We ran r2SCAN+rVV10 on the reaction Si-H* + HfCl4 → Si-HfCl3* + HCl on H-passivated Si(110) with a single H bonded to every outermost Si atom (1.25 nm² cell) (remark: this method missed its lab check on barriers) and found that its barrier height measured from the adsorbed state is 2.10 eV and its ΔE‡ relative to the separated reactants is 1.73 eV.
We ran optB88-vdW//r2SCAN+rVV10 on the reaction Hf(NMe2)4 → Hf(NMe2)3* + NMe2* (Hf(NMe2)4 = tetrakis(dimethylamido)hafnium) on clean (10-10) surface of ruthenium (0.92 nm² cell) (remark: r2SCAN+rVV10 missed its lab check on barriers; crowded by its periodic images; its electronic state is in doubt; r2SCAN+rVV10's magnetism here may be an artefact) and found that its barrier height measured from the adsorbed state is 0.64 eV and its ΔE‡ relative to the separated reactants is -3.50 eV.
When the reaction MoOCl4 → MoOCl3* + Cl* (opening one of the surface's Si-Ge bonds) on Si$_{0.5}$Ge$_{0.5}$(100) whose mixed Si-Ge dimers bear OH on Si and H on Ge, on alternating sides of the row (1.22 nm² cell) is calculated with HSE06-D3(BJ)//r2SCAN+rVV10 (remark: r2SCAN+rVV10 missed its lab check on barriers; a lower path may exist; an electron probably moves on adsorption; one random arrangement of the alloy; the saddle covers only part of the step; the saddle may be that of another motion), the barrier height measured from the adsorbed state is 1.02 eV.
We ran r2SCAN+rVV10 on the reaction N-H* + Ru(dmbd)(CO)3 → N-Ru(CO)3(dmbd·H)* (Ru(dmbd)(CO)3 = tricarbonyl(2,3-dimethylbutadiene)ruthenium) on amorphous Si3N4 with 4.3 F and 4.3 NH per nm² (1.16 nm² cell) (remark: this method missed its lab check on barriers; its edge-sharing tetrahedra may be unusually reactive; one patch of a glass that a learned potential made; the slab has a lower form) and found that its barrier height measured from the adsorbed state is 1.89 eV and its ΔE‡ relative to the separated reactants is 1.09 eV.
We ran RPBE//r2SCAN+rVV10 on the reaction C2H5S* → C2H5* + S* at a full inhibitor layer of diethyl disulfide (bound by Et2S2 → 2 C2H5S*; 2.7 per nm²) on clean (111) surface of copper (1.48 nm² cell) (remark: r2SCAN+rVV10 missed its lab check on layers' densities and losses) and found that its energy barrier to reaction is 1.39 eV.
We ran HSE06-D3(BJ)//r2SCAN+rVV10 on the reaction Cl* + MoF6 → F* + MoF5Cl on chlorinated monoclinic HfO2(-111), with 2.3 terminal Cl and 6.9 bridging Cl per nm² (1.31 nm² cell) (remark: r2SCAN+rVV10 missed its lab check on barriers; includes the strain of a crowded layer; the saddle covers only part of the step) and found that its barrier height measured from the adsorbed state is 0.89 eV and its ΔE‡ relative to the separated reactants is 0.48 eV.
When the reaction Ru(tmm)(CO)3 → Ru(tmm)(CO)2* + CO* (Ru(tmm)(CO)3 = tricarbonyl(trimethylenemethane)ruthenium) at a full inhibitor layer of isopropanol (bound by iPrOH → C3H7O* + ½ H2; 5.0 per nm²), less one molecule per cell, on clean (100)-oriented TiN surface (1.78 nm² cell) is calculated with rev-vdW-DF2//r2SCAN+rVV10 (remark: not checked against measurements; from a constrained structure, not a true saddle; its electronic state is in doubt; the top may be a constrained point on the way into the layer), the barrier height measured from the adsorbed state is 1.55 eV.
When the reaction RuCp2 → Ru(C5H5)* + C5H5* (opening one of the surface's Si-O bonds; RuCp2 = bis(cyclopentadienyl)ruthenium) on alpha-cristobalite SiO$_2$(101) with a surface Cl concentration of 4.9 atoms nm⁻² (1.63 nm² cell) is calculated with ωB97M-V//r2SCAN+rVV10 (remark: r2SCAN+rVV10 missed its lab check on barriers; other bonds change too), the barrier height measured from the adsorbed state is 5.83 eV and the ΔE‡ relative to the separated reactants is 5.25 eV.